Relaxed structures from a DFT study of Cr on Ga's site at the perfect screw dislocation in GaAs (F-43m)

They can include metastable forms and reference structures, such as a clean host or a free molecule. Learned potentials proposed many of the starting structures, and made any amorphous part.

The defect in the dipole's cell (As288CrGa287, net moment 3 μB), relaxed in r2SCAN:
576
Lattice="21.2493 -19.6576 2.0034 20.655 19.6576 -2.0062 0 0 16.0337" pbc="T T T"
Ga 30.11 10.234 -0.967
As 13.78 9.334 -0.783
Ga 13.824 6.883 -0.69
As 27.78 9.467 -0.748
Ga 16.071 10.17 -0.656
As 25.467 6.184 -0.556
As 16.143 12.625 -0.572
Ga 25.429 13.555 -0.584
As 18.502 6.122 -0.515
Ga 20.807 6.977 -0.475
As 20.766 9.443 -0.481
Ga 23.098 10.257 -0.536
As 23.113 12.715 -0.493
Ga 18.465 13.436 -0.452
Ga 18.536 3.671 -0.365
As 18.441 15.902 -0.315
Ga 20.738 16.77 -0.288
Ga 40.732 0.395 0.03
As 20.661 19.222 -0.026
Ga 5.788 0.481 0.113
Ga 29.994 0.557 0.3
As 25.698 -3.654 0.385
Ga 14.123 -2.955 0.38
As 5.685 2.921 0.385
Ga 35.981 3.604 0.434
Ga 28.012 -2.808 0.469
As 33.673 2.732 0.605
Ga 8 3.695 0.618
As 11.855 -3.883 0.693
As 8.004 6.161 0.73
As 30.399 -6.946 0.833
Ga 11.814 -6.298 0.775
Ga 31.288 6.956 0.909
As 10.324 9.4 0.978
As 31.295 9.414 0.987
As 9.463 -6.969 1.124
Ga 10.324 6.939 1.057
Ga 32.708 -6.148 1.192
As 28.942 6.256 1.222
Ga 12.654 10.173 1.199
As 32.695 -3.663 1.29
As 12.723 2.781 1.326
Ga 28.951 3.834 1.298
As 17.263 9.389 1.316
Ga 26.623 10.281 1.299
As 15.003 6.085 1.363
As 24.306 9.459 1.438
As 26.621 12.743 1.371
Ga 14.979 13.445 1.42
Ga 7.041 -2.769 1.531
Ga 15.026 3.629 1.515
As 21.992 6.165 1.528
Ga 17.311 6.932 1.452
Ga 24.306 7.004 1.456
As 19.643 12.608 1.541
Ga 21.934 13.5 1.541
As 4.74 -3.642 1.59
Ga 35.029 -2.928 1.581
As 26.662 2.909 1.581
Cr 19.579 10.147 1.556
As 10.711 -0.569 1.659
As 19.711 2.857 1.676
Ga 22.012 3.708 1.669
As 21.901 15.958 1.689
As 34.888 -0.484 1.904
Ga 12.945 0.368 1.916
Ga 26.606 0.441 1.898
As 17.504 -0.45 2.021
As 24.338 -0.393 1.982
Ga 2.282 0.433 2.007
Ga 19.796 0.409 1.967
Ga 37.216 0.368 2.008
As 6.957 -0.333 2.097
As 20.007 -16.812 2.295
Ga 22.309 -15.956 2.309
As 22.196 -3.69 2.285
Ga 17.571 -2.901 2.273
Ga 24.496 -2.834 2.323
As 22.283 -13.502 2.445
As 19.922 -6.988 2.441
Ga 22.231 -6.143 2.444
As 15.271 -3.751 2.402
As 37.169 2.809 2.39
Ga 4.532 3.729 2.407
Ga 17.626 -12.746 2.493
Ga 24.593 -12.663 2.516
As 17.62 -10.287 2.544
As 24.59 -10.204 2.545
Ga 19.933 -9.445 2.492
Ga 15.282 -6.205 2.539
As 15.31 -13.588 2.594
As 26.908 -6.903 2.603
As 29.265 -3.626 2.608
Ga 10.613 -2.914 2.613
Ga 26.902 -9.36 2.676
As 9.174 3.013 2.719
Ga 32.476 3.637 2.745
Ga 12.969 -9.477 2.762
As 12.972 -7.027 2.775
Ga 29.239 -6.096 2.78
As 32.478 6.102 2.839
Ga 30.027 0.607 2.906
Ga 30.118 10.25 3.045
Ga 9.075 0.608 3.067
As 11.519 6.109 3.13
As 33.915 -7.034 3.191
Ga 8.293 -6.099 3.193
Ga 11.523 3.641 3.226
As 30.128 3.011 3.255
Ga 13.838 6.918 3.327
Ga 27.784 7.013 3.283
As 13.832 9.379 3.252
As 27.791 9.468 3.279
As 8.317 -3.628 3.365
Ga 31.563 -2.913 3.357
Ga 16.162 10.185 3.369
As 16.147 12.642 3.437
Ga 25.44 13.556 3.418
As 18.51 6.14 3.482
As 25.469 6.191 3.454
Ga 20.829 6.993 3.519
As 20.902 9.46 3.497
Ga 23.196 10.261 3.493
As 23.133 12.714 3.515
Ga 18.465 13.471 3.536
As 36.219 -3.758 3.565
As 16.222 2.819 3.579
Ga 18.532 3.678 3.639
Ga 25.489 3.737 3.569
Ga 38.522 -2.915 3.697
Ga 3.546 -2.839 3.654
As 23.185 2.894 3.69
As 18.43 15.93 3.687
Ga 20.73 16.786 3.723
As 38.456 -0.462 3.95
As 27.909 -0.332 3.878
As 3.386 -0.398 3.994
As 20.96 -0.419 3.995
Ga 16.268 0.378 3.963
Ga 23.237 0.444 3.968
Ga 40.748 0.397 4.004
As 20.636 19.236 3.998
As 13.94 -0.479 4.067
Ga 5.653 0.438 4.077
Ga 33.898 0.368 4.056
As 23.479 -16.775 4.289
Ga 18.826 -16.003 4.33
As 18.738 -3.725 4.291
Ga 21.037 -2.869 4.261
As 31.664 -0.568 4.312
Ga 18.762 -6.179 4.439
As 25.689 -3.637 4.389
Ga 14.081 -2.924 4.388
Ga 27.992 -2.767 4.444
As 5.708 2.907 4.394
As 18.8 -13.545 4.476
As 25.758 -13.475 4.527
Ga 21.112 -12.699 4.458
As 21.104 -10.242 4.498
Ga 23.417 -9.399 4.533
As 16.455 -7.022 4.529
As 23.409 -6.941 4.473
Ga 35.984 3.63 4.458
Ga 14.146 -12.764 4.644
Ga 16.459 -9.476 4.565
Ga 25.724 -6.096 4.561
As 33.68 2.784 4.645
Ga 28.071 -12.654 4.696
As 14.148 -10.312 4.715
As 28.07 -10.201 4.703
As 11.748 -3.66 4.679
Ga 7.996 3.834 4.678
As 30.408 -6.967 4.847
Ga 11.763 -6.146 4.776
As 7.985 6.256 4.753
Ga 30.395 -9.422 4.93
Ga 31.285 6.94 4.911
As 10.339 9.414 4.984
As 31.293 9.401 4.991
As 9.456 -6.944 5.141
Ga 10.332 6.956 5.064
Ga 32.761 -6.299 5.192
As 28.964 6.164 5.244
Ga 12.668 10.184 5.24
As 32.804 -3.883 5.275
Ga 26.639 10.294 5.322
As 12.722 2.737 5.364
Ga 28.957 3.698 5.356
As 15.017 6.078 5.369
As 17.342 9.383 5.397
As 26.611 12.745 5.385
Ga 14.984 13.442 5.443
Ga 7.066 -2.806 5.505
Ga 15.03 3.614 5.53
As 21.99 6.167 5.534
Ga 17.334 6.925 5.468
Ga 24.305 6.995 5.469
As 24.342 9.449 5.473
Ga 19.666 10.219 5.484
As 19.637 12.676 5.536
Ga 21.95 13.52 5.536
As 4.754 -3.651 5.59
Ga 35.074 -2.958 5.587
As 26.641 2.926 5.591
Ga 9.042 0.558 5.672
As 19.71 2.861 5.678
Ga 22.013 3.711 5.669
As 21.916 15.976 5.687
As 35.138 -0.509 5.932
Ga 19.779 0.409 5.941
Ga 26.741 0.486 5.861
As 17.499 -0.457 5.968
As 6.835 -0.386 6.027
As 24.437 -0.376 5.986
Ga 37.381 0.372 6.02
Ga 12.853 0.332 6.13
Ga 2.277 0.436 6.052
As 20.007 -16.813 6.298
Ga 22.308 -15.962 6.311
As 22.209 -3.679 6.301
Ga 17.562 -2.905 6.267
Ga 24.511 -2.819 6.339
As 15.264 -3.759 6.383
As 37.196 2.807 6.39
Ga 4.53 3.729 6.388
As 22.285 -13.507 6.451
Ga 17.63 -12.735 6.505
Ga 24.595 -12.663 6.525
Ga 19.937 -9.437 6.503
As 19.928 -6.981 6.454
Ga 15.28 -6.213 6.534
Ga 22.239 -6.136 6.455
As 15.317 -13.57 6.614
As 17.624 -10.278 6.558
As 24.586 -10.209 6.552
As 26.897 -6.926 6.604
As 29.221 -3.651 6.585
Ga 12.965 -9.482 6.736
Ga 26.903 -9.384 6.678
As 12.963 -7.027 6.723
As 9.171 2.872 6.651
Ga 29.217 -6.109 6.776
Ga 10.614 -3.012 6.827
Ga 32.434 3.644 6.788
As 31.647 -0.59 6.905
As 32.461 6.107 6.855
As 10.699 -0.587 7.082
As 11.508 6.104 7.132
Ga 30.122 10.235 7.057
Ga 8.276 -6.103 7.216
Ga 31.56 -3.016 7.16
Ga 11.481 3.642 7.2
As 33.913 -7.022 7.261
As 30.124 2.873 7.34
Ga 13.841 6.891 7.33
Ga 27.777 7.021 7.258
As 13.849 9.345 7.256
As 27.798 9.467 7.284
As 8.277 -3.646 7.406
Ga 16.166 10.179 7.392
As 16.157 12.633 7.448
Ga 25.435 13.559 7.432
As 18.512 6.129 7.502
As 25.47 6.182 7.464
Ga 20.824 6.968 7.533
As 20.819 9.422 7.502
Ga 23.135 10.263 7.467
As 23.12 12.719 7.521
Ga 18.466 13.475 7.548
As 36.215 -3.762 7.601
As 16.243 2.82 7.595
Ga 25.484 3.728 7.607
Ga 38.515 -2.916 7.721
Ga 3.564 -2.824 7.655
As 23.176 2.894 7.695
Ga 18.541 3.677 7.65
As 18.442 15.928 7.695
Ga 20.741 16.783 7.726
Ga 33.802 0.326 7.856
Ga 23.227 0.443 7.94
As 38.452 -0.467 8.02
As 3.487 -0.381 8.007
As 20.932 -0.415 7.986
As 27.784 -0.385 7.964
Ga 16.429 0.384 7.967
Ga 40.732 0.399 8.045
As 20.663 19.232 7.99
As 14.189 -0.502 8.055
Ga 5.79 0.484 8.13
As 23.473 -16.77 8.301
Ga 18.838 -15.992 8.339
As 18.723 -3.718 8.296
Ga 21.024 -2.864 8.263
Ga 29.993 0.557 8.317
Ga 18.753 -6.174 8.447
As 25.697 -3.652 8.402
Ga 14.126 -2.953 8.398
As 5.688 2.924 8.401
Ga 35.981 3.605 8.45
As 18.809 -13.54 8.482
As 25.762 -13.472 8.538
Ga 21.118 -12.697 8.463
As 21.107 -10.242 8.505
Ga 23.418 -9.401 8.542
As 16.442 -7.014 8.539
As 23.41 -6.946 8.483
Ga 28.012 -2.807 8.485
Ga 16.449 -9.472 8.576
Ga 25.723 -6.107 8.569
As 33.673 2.732 8.622
Ga 8.004 3.697 8.634
Ga 14.133 -12.748 8.657
Ga 28.069 -12.63 8.739
As 14.128 -10.285 8.725
As 28.075 -10.18 8.726
As 11.857 -3.88 8.711
As 8.008 6.163 8.746
As 30.402 -6.945 8.849
Ga 11.817 -6.296 8.793
Ga 30.409 -9.409 8.939
Ga 31.289 6.956 8.928
As 10.334 9.403 8.989
As 31.301 9.414 9.011
As 9.467 -6.967 9.143
Ga 10.328 6.942 9.072
Ga 32.711 -6.146 9.209
As 28.943 6.256 9.242
Ga 12.666 10.174 9.21
As 32.697 -3.661 9.306
As 12.727 2.786 9.343
Ga 28.951 3.834 9.316
Ga 26.62 10.281 9.323
As 15.017 6.093 9.383
As 17.324 9.38 9.423
As 26.619 12.743 9.389
Ga 14.981 13.448 9.439
Ga 7.043 -2.767 9.548
Ga 15.03 3.636 9.532
As 21.991 6.159 9.547
Ga 17.332 6.924 9.482
Ga 24.304 7 9.474
As 24.299 9.456 9.458
Ga 19.636 10.219 9.5
As 19.626 12.672 9.549
Ga 21.936 13.513 9.548
As 4.742 -3.639 9.607
Ga 35.031 -2.928 9.597
As 26.662 2.909 9.601
As 10.713 -0.567 9.676
As 19.71 2.854 9.693
Ga 22.012 3.704 9.685
As 21.9 15.965 9.703
As 34.889 -0.483 9.92
Ga 12.946 0.371 9.932
Ga 26.606 0.441 9.916
As 17.504 -0.451 10.037
As 24.337 -0.39 10
Ga 2.284 0.438 10.023
Ga 19.796 0.407 9.983
Ga 37.217 0.37 10.024
As 6.957 -0.332 10.114
As 20.007 -16.809 10.311
Ga 22.31 -15.954 10.325
As 22.195 -3.689 10.302
Ga 17.572 -2.902 10.29
Ga 24.496 -2.832 10.34
As 15.272 -3.751 10.42
As 37.17 2.811 10.406
Ga 4.533 3.731 10.423
As 22.283 -13.5 10.461
Ga 17.626 -12.746 10.51
Ga 24.594 -12.661 10.532
Ga 19.933 -9.444 10.509
As 19.922 -6.988 10.458
Ga 22.231 -6.142 10.46
As 15.311 -13.587 10.61
As 17.621 -10.287 10.561
As 24.59 -10.203 10.56
As 26.909 -6.902 10.618
Ga 15.283 -6.205 10.557
As 29.266 -3.624 10.624
Ga 10.614 -2.913 10.63
Ga 26.902 -9.358 10.689
As 9.174 3.013 10.736
Ga 12.974 -9.477 10.783
As 12.974 -7.027 10.793
Ga 29.24 -6.094 10.795
Ga 32.477 3.636 10.762
Ga 30.027 0.607 10.923
As 32.479 6.102 10.857
Ga 9.075 0.608 11.084
As 11.519 6.109 11.145
Ga 30.113 10.25 11.065
As 33.918 -7.032 11.207
Ga 8.292 -6.099 11.21
Ga 11.522 3.641 11.242
As 30.129 3.01 11.272
Ga 13.837 6.919 11.342
Ga 27.78 7.013 11.301
As 13.823 9.38 11.268
As 27.783 9.468 11.302
As 8.317 -3.628 11.382
Ga 31.564 -2.911 11.372
Ga 16.145 10.188 11.406
Ga 25.426 13.547 11.433
As 18.5 6.114 11.512
As 25.465 6.192 11.474
Ga 20.811 6.96 11.539
As 20.802 9.413 11.507
Ga 23.118 10.252 11.477
As 16.141 12.645 11.458
As 23.112 12.707 11.527
As 36.221 -3.756 11.582
As 16.216 2.811 11.596
Ga 25.487 3.737 11.588
Ga 18.454 13.479 11.56
Ga 38.522 -2.908 11.716
Ga 3.545 -2.835 11.67
As 23.182 2.897 11.711
Ga 18.527 3.659 11.661
As 18.426 15.934 11.707
Ga 20.727 16.787 11.741
As 27.909 -0.332 11.896
As 38.456 -0.457 11.966
As 3.386 -0.396 12.011
As 20.96 -0.42 12.012
Ga 16.264 0.373 11.98
Ga 23.235 0.446 11.988
Ga 40.749 0.4 12.021
As 20.636 19.236 12.015
As 13.937 -0.483 12.083
Ga 5.652 0.438 12.094
Ga 33.899 0.369 12.072
As 23.48 -16.772 12.305
Ga 18.826 -16.001 12.347
As 18.739 -3.725 12.308
Ga 21.038 -2.87 12.278
As 31.665 -0.567 12.329
As 25.69 -3.636 12.406
Ga 14.08 -2.927 12.405
As 5.707 2.906 12.411
As 18.801 -13.544 12.492
As 25.759 -13.474 12.543
Ga 21.113 -12.698 12.475
As 21.105 -10.241 12.515
Ga 23.419 -9.398 12.549
As 16.456 -7.022 12.546
As 23.41 -6.94 12.489
Ga 18.763 -6.179 12.457
Ga 27.992 -2.767 12.461
Ga 35.986 3.628 12.476
Ga 16.462 -9.477 12.584
Ga 25.725 -6.096 12.578
Ga 14.148 -12.765 12.662
Ga 28.072 -12.654 12.711
As 14.152 -10.313 12.734
As 28.068 -10.201 12.714
As 11.746 -3.662 12.696
As 33.681 2.784 12.662
Ga 7.994 3.832 12.694
Ga 11.762 -6.147 12.793
As 7.981 6.253 12.769
Ga 30.391 -9.421 12.937
As 30.407 -6.966 12.861
Ga 31.284 6.938 12.927
As 10.314 9.412 12.992
As 31.292 9.4 13.007
Ga 10.326 6.953 13.078
As 9.453 -6.945 13.159
Ga 32.76 -6.296 13.207
Ga 12.631 10.184 13.239
As 32.803 -3.882 13.291
As 28.963 6.163 13.26
Ga 26.597 10.291 13.331
As 12.717 2.733 13.381
Ga 28.957 3.697 13.373
As 15.005 6.072 13.385
As 17.305 9.374 13.425
As 26.6 12.741 13.401
Ga 7.06 -2.812 13.521
Ga 15.024 3.608 13.547
Ga 17.32 6.917 13.488
Ga 24.293 6.998 13.487
As 24.28 9.452 13.472
Ga 19.623 10.208 13.515
Ga 14.976 13.446 13.461
As 4.746 -3.657 13.607
Ga 35.073 -2.956 13.603
As 26.641 2.926 13.608
As 21.979 6.168 13.559
As 19.626 12.666 13.552
Ga 21.939 13.512 13.557
Ga 9.038 0.553 13.689
As 19.707 2.853 13.698
Ga 22.007 3.711 13.694
As 21.911 15.968 13.704
As 35.139 -0.508 13.949
Ga 26.741 0.486 13.879
As 17.498 -0.46 13.985
As 6.831 -0.391 14.043
As 24.437 -0.376 14.004
Ga 19.779 0.403 13.961
Ga 37.383 0.368 14.04
Ga 12.85 0.328 14.146
Ga 2.276 0.436 14.069
As 20.008 -16.811 14.315
Ga 22.309 -15.961 14.328
As 22.209 -3.679 14.318
Ga 17.562 -2.908 14.284
As 15.263 -3.761 14.4
Ga 24.512 -2.82 14.357
As 37.198 2.804 14.409
Ga 4.529 3.728 14.405
As 22.286 -13.506 14.468
Ga 17.632 -12.736 14.523
Ga 24.596 -12.663 14.542
Ga 19.939 -9.438 14.521
As 19.929 -6.981 14.472
Ga 22.24 -6.136 14.472
As 15.319 -13.571 14.632
As 17.627 -10.278 14.576
As 24.587 -10.208 14.569
As 26.898 -6.927 14.62
Ga 15.279 -6.215 14.551
As 29.222 -3.652 14.602
Ga 26.904 -9.385 14.693
As 12.962 -7.029 14.739
As 9.165 2.866 14.668
Ga 12.964 -9.483 14.753
Ga 29.217 -6.11 14.792
Ga 10.61 -3.016 14.843
Ga 32.434 3.643 14.804
As 31.647 -0.591 14.922
As 32.461 6.107 14.871
As 10.696 -0.591 15.099
As 11.495 6.096 15.148
Ga 8.268 -6.108 15.232
Ga 31.561 -3.017 15.177
Ga 11.473 3.635 15.217
As 33.906 -7.021 15.276
Ga 27.774 7.02 15.272
As 8.272 -3.651 15.422
As 30.124 2.872 15.356
As 36.212 -3.76 15.619
As 16.238 2.815 15.612
Ga 25.482 3.73 15.622
Ga 38.515 -2.924 15.744
Ga 3.559 -2.83 15.672
As 23.175 2.894 15.714
Ga 33.802 0.326 15.873
As 38.452 -0.473 16.042
As 3.484 -0.385 16.023
As 20.932 -0.416 16.006
As 27.785 -0.387 15.981
Ga 16.427 0.38 15.984
Ga 23.227 0.442 15.959
As 14.186 -0.505 16.071
As 23.472 -16.77 16.318
As 18.723 -3.719 16.314
Ga 21.024 -2.865 16.282
Ga 18.839 -15.993 16.357
As 18.81 -13.541 16.5
Ga 21.118 -12.698 16.481
As 21.108 -10.243 16.523
As 23.41 -6.947 16.5
Ga 18.753 -6.175 16.464
As 25.761 -13.473 16.555
Ga 16.449 -9.472 16.592
Ga 23.42 -9.402 16.559
As 16.442 -7.015 16.556
Ga 25.724 -6.109 16.586
Ga 14.133 -12.749 16.674
As 14.128 -10.285 16.741
As 28.07 -10.182 16.744
Ga 28.067 -12.632 16.757
Ga 30.402 -9.41 16.957
